Computed values

[RPBE//rev-vdW-DF2] NO on Al/Ni-terminated NiAl(110) (remark: the same calculation in rev-vdW-DF2 missed its lab check on binding energies): harmonic Gibbs free energy of adsorption at 10 Pa and 200 °C = 0.16 eV, harmonic Gibbs free energy of adsorption at 10 Pa and 300 °C = 0.42 eV, harmonic Gibbs free energy of adsorption at 10 Pa and 400 °C = 0.66 eV
[rev-vdW-DF2] HF adsorbed on the Mo(110) surface (remark: this method missed its lab check on binding energies): harmonic Gibbs free energy of adsorption at 10 Pa and 200 °C = 0.62 eV, harmonic Gibbs free energy of adsorption at 10 Pa and 300 °C = 0.81 eV, harmonic Gibbs free energy of adsorption at 10 Pa and 400 °C = 1.00 eV
[rev-vdW-DF2] surface-bound MoCl4 on silicon-terminated tetragonal MoSi2(112) (remark: this method missed its lab check on binding energies): harmonic Gibbs free energy of adsorption at 10 Pa and 200 °C = -1.31 eV, harmonic Gibbs free energy of adsorption at 10 Pa and 300 °C = -1.03 eV, harmonic Gibbs free energy of adsorption at 10 Pa and 400 °C = -0.76 eV
[optB88-vdW//rev-vdW-DF2] SiCl4 adsorbed on Si-terminated C49-TiSi2(021) (axes a < c < b) (remark: the same calculation in rev-vdW-DF2 missed its lab check on binding energies): harmonic Gibbs free energy of adsorption at 10 Pa and 200 °C = 0.72 eV, harmonic Gibbs free energy of adsorption at 10 Pa and 300 °C = 0.94 eV, harmonic Gibbs free energy of adsorption at 10 Pa and 400 °C = 1.17 eV
[rev-vdW-DF2] Ru(CH2CHCHCH2)(PhEt) adsorbed on Ru(0001), PhEt: ethylbenzene (remark: this method missed its lab check on binding energies): harmonic Gibbs free energy of adsorption at 10 Pa and 200 °C = -2.05 eV, harmonic Gibbs free energy of adsorption at 10 Pa and 300 °C = -1.75 eV, harmonic Gibbs free energy of adsorption at 10 Pa and 400 °C = -1.45 eV
[rev-vdW-DF2] H2O adsorbed on Rh(211) (remark: this method missed its lab check on binding energies): harmonic Gibbs free energy of adsorption at 10 Pa and 200 °C = 0.38 eV, harmonic Gibbs free energy of adsorption at 10 Pa and 300 °C = 0.58 eV, harmonic Gibbs free energy of adsorption at 10 Pa and 400 °C = 0.78 eV
[r2SCAN+rVV10//rev-vdW-DF2] CH4 on Ni/Si-terminated NiSi(111) (remark: the same calculation in rev-vdW-DF2 missed its lab check on binding energies): harmonic Gibbs free energy of adsorption at 10 Pa and 200 °C = 0.64 eV, harmonic Gibbs free energy of adsorption at 10 Pa and 300 °C = 0.79 eV, harmonic Gibbs free energy of adsorption at 10 Pa and 400 °C = 0.94 eV
[rev-vdW-DF2] H2 adsorbed on Ir(211) (remark: this method missed its lab check on binding energies; some starts fell apart, so it may be short-lived): harmonic Gibbs free energy of adsorption at 10 Pa and 200 °C = 0.64 eV, harmonic Gibbs free energy of adsorption at 10 Pa and 300 °C = 0.78 eV, harmonic Gibbs free energy of adsorption at 10 Pa and 400 °C = 0.91 eV
[optB88-vdW//rev-vdW-DF2] Mo2N(001) slab (β phase, Mo/N termination) with MoOBr3 adsorbed (remark: the same calculation in rev-vdW-DF2 missed its lab check on binding energies): harmonic Gibbs free energy of adsorption at 10 Pa and 200 °C = -4.06 eV, harmonic Gibbs free energy of adsorption at 10 Pa and 300 °C = -3.75 eV, harmonic Gibbs free energy of adsorption at 10 Pa and 400 °C = -3.43 eV
[RPBE//rev-vdW-DF2] PF3 adsorbed on the Co(0001) surface (remark: the same calculation in rev-vdW-DF2 missed its lab check on binding energies): harmonic Gibbs free energy of adsorption at 10 Pa and 200 °C = 0.41 eV, harmonic Gibbs free energy of adsorption at 10 Pa and 300 °C = 0.66 eV, harmonic Gibbs free energy of adsorption at 10 Pa and 400 °C = 0.90 eV
[optB88-vdW//rev-vdW-DF2] Al(CH3)ClI adsorbed on Al-terminated γ-TiAl(110) (remark: the same calculation in rev-vdW-DF2 missed its lab check on binding energies; some starts fell apart, so it may be short-lived): harmonic Gibbs free energy of adsorption at 10 Pa and 200 °C = -0.45 eV, harmonic Gibbs free energy of adsorption at 10 Pa and 300 °C = -0.17 eV, harmonic Gibbs free energy of adsorption at 10 Pa and 400 °C = 0.10 eV
[optB88-vdW//rev-vdW-DF2] CH3CH2CH3 adsorbed on Al/Rh-terminated RhAl(110) (remark: the same calculation in rev-vdW-DF2 missed its lab check on binding energies): harmonic Gibbs free energy of adsorption at 10 Pa and 200 °C = 0.65 eV, harmonic Gibbs free energy of adsorption at 10 Pa and 300 °C = 0.86 eV, harmonic Gibbs free energy of adsorption at 10 Pa and 400 °C = 1.08 eV